DFT results

Formula & Symmetry & Case & Method & Remark & Result \\
\hline
Cu2 Hg1 Se1 Si1 Te3 & Cm & (010) facet, 12.8 Å film & PBEsol & doubtful: the cells may differ in a second way, such as a distortion that only some of them made, so their differences needn't come from the stated change & ionization energy 5.1 eV \\
ordered CdS0.75Se0.25 & P-4m2 & indium substitutional on cadmium (InCd) (next to 2 S and 2 Se), 1 in 16 & PBEsol & - & calculated largest spacing between adjacent energy levels near the Fermi level 0.707 eV; calculated energy separation between the highest filled and lowest empty states 0.000 eV \\
CaAuZn2Ge & I4mm & neutral Ge-on-Au antisite, 25-atom cell & revTPSS & - & electronic density of states near the Fermi level (within about 0.4 eV) 0.310 states/eV per atom \\
As1 B4 P3 & P3m1 & neutral vacant boron site (VB) (site 3 of 4), 32-atom cell, from the pure elements & HSE06 & doubtful: it includes the strain energy of another functional's geometry & E_form 2.7 eV \\
Ti2TaCo3 & P4/mmm & Mg substituting for Ti, 1 in 8 & PBEsol & - & energy of substitution 0.8 eV \\
Au1 Sb3 Se3 & P2_1/m & silicon substitutional on antimony (SiSb) (next to 2 Au and 3 Se), 1 in 12 & OFR2 & doubtful: it includes the strain energy of another functional's geometry & energy of substitution 0.4 eV \\
orthorhombic lanthanum yttrium oxide & - & - & HSE06 & - & calculated largest spacing between adjacent energy levels near the Fermi level 6.343 eV; calculated energy separation between the highest filled and lowest empty states 6.343 eV \\
double perovskite Y2CoMnO6 & - & (010) facet, 5.6 Å film & r2SCAN+rVV10 & - & CBM depth below vacuum 4.7 eV \\
Cr3Se4 & P-1 & Ti substituting for Cr (site 1 of 2), 1 in 12 & HSE06 & doubtful: it includes the strain energy of another functional's geometry & energy of substitution -0.9 eV \\
Be1 N2 O1 Sr3 & P4/mmm & - & MACE-MPA-0 (machine-learned potential) & - & min. optical phonon freq. at Γ (imag. as negative) 74.91 1/cm \\
K3NiO2 & P42/mnm & - & AM05 & - & largest local spin magnetic moment μ_spin 0.739 μ_B \\
Fe5O8 & - & (110) film, about 10 Å thick, with S for the outermost O & r2SCAN & - & magnetic moment 1.5 μB/atom \\
Hf3Pt4Si4 & C2/m & Sb substituting for Si (next to 3 Hf and 6 Pt), 1 in 12 & PBEsol & - & electronic density of states near the Fermi level (within about 0.4 eV) 0.341 states/eV per atom \\
N3 Sc2 Zr1 & P-3m1 & (10-10) facet, 11.0 Å film & r2SCAN & - & average distance from each atom to its closest neighbor 2.141 Å; height difference between the highest and lowest nuclei in the film 9.725 Å; minimum nearest-neighbour distance 2.006 Å \\
Nb2 Ni1 S6 & C2/m & neutral vacant sulfur site (VS) (next to 2 Nb and 1 Ni), 27-atom cell, from the pure elements & N12 & doubtful: it includes the strain energy of another functional's geometry & E_form 2.0 eV \\
Z-phase NbCrN & - & (110) facet, 8.5 Å film & PBEsol & - & workfunction 3.9 eV \\
BaIrO3 & P63mc & (10-10) surface, 14.8 Å film & r2SCAN & doubtful: the cells may differ in a second way, such as a distortion that only some of them made, so their differences needn't come from the stated change & surface energy per unit area 0.5 J/m^2 \\
C1 Zn1 Zr2 & Cmcm & - & AM05 & - & electronic density of states near the Fermi level (within about 0.2 eV) 0.468 states/eV per atom \\
La5 Pb3 Zn1 & P6_3/mcm & - & HISS & - & electronic density of states near the Fermi level (within about 0.4 eV) 0.816 states/eV per atom \\
Y5PdCu4 & P4/mmm & (101) surface, 10.1 Å film & HISS & - & calculated electronic band gap 0.0 eV \\
Bi1 Ir1 O4 & P2_1/c & (001) facet, 7.3 Å film & r2SCAN+D3(BJ) & - & electronic density of states near the Fermi level (within about 0.2 eV) 0.588 states/eV per atom \\
C5 Hf2 Mo1 Zr2 & R3m & neutral vacant zirconium site (VZr) (site 2 of 2), 30-atom cell, from the pure elements & r2SCAN+D3(BJ)-ATM & - & E_form 9.5 eV \\
Pb6Sn2S7Se & Pmmm & Cu substituting for Sn, 1 in 4 & r2SCAN & doubtful: the moment doesn't fit the electron count, so bands are partly filled on this k-mesh & net spin magnetization integrated over the cell 0.556 μ_B; largest local spin magnetic moment μ_spin 0.213 μ_B \\
Al3 Ru2 & I4/mmm & antimony substitutional on ruthenium (SbRu), 1 in 10 & PET-OMAD-S (machine-learned potential) & - & energy of substitution 2.9 eV \\
N5 Ti1 V1 Zr3 & Imm2 & (010) facet, 6.7 Å film & r2SCAN & not the ground state & average distance from each atom to its closest neighbor 2.167 Å; height difference between the highest and lowest nuclei in the film 4.607 Å; minimum nearest-neighbour distance 2.052 Å \\
Ca1 Ga4 O7 & C2/c & arsenic substitutional on oxygen (AsO) (site 3 of 4), 1 in 14 & r2SCAN & - & net spin magnetization integrated over the cell 1 μ_B; largest local spin magnetic moment μ_spin 0.397 μ_B \\
Mg2ZrPt9 & P4/mmm & - & optB88-vdW & - & electronic density of states near the Fermi level (within about 0.4 eV) 0.705 states/eV per atom \\
Mg1 N5 Ti4 & Immm & (001) facet, 7.5 Å film & BEEF-vdW & doubtful: it includes the strain energy of another functional's geometry & surface energy per unit area 2.9 J/m^2 \\
Mg1 Sr1 Zn1 & P4/nmm & (001) facet, 8.0 Å film & HSE03 & doubtful & electronic density of states near the Fermi level (within about 0.2 eV) 0.724 states/eV per atom \\
Au1 Ca2 Pd1 & Cmmm & - & SevenNet-0 (machine-learned potential) & - & volume per atom 23 Å3/atom \\
N1 Ti1 V1 & P4/nmm & (100) facet, 6.0 Å film & BEEF-vdW & - & surface energy per unit area 2.7 J/m^2 \\
zirconium monogermanide & Pnma & hafnium substitutional on zirconium (HfZr), 1 in 16 & HSE06 & doubtful: the average over energy may be far from the value at the Fermi level itself, and can even change the other way & electronic density of states near the Fermi level (within about 0.4 eV) 0.226 states/eV per atom \\